{"compound": "Ti₄Os₅Ge", "space_group": "No. 83", "method": "DFT (r2SCAN)", "volume [Å³/atom]": 14.4}
{"compound": "Li₆ZnGeSi₂Te₂Se₈", "space_group": "No. 5", "method": "r2SCAN+rVV10", "volume [Å³/atom]": 23.8}